According to r2SCAN, Cu at a Σ = 11 (113)[1-10] symmetric tilt GB in body-centred cubic Mo (segregation site: most compressed Mo, boundary area per solute atom = 0.99 nm²) (remark: this method missed its lab check) has a segregation energy relative to a substitutional site in bulk Mo (negative = favorable segregation) of -1.09 eV.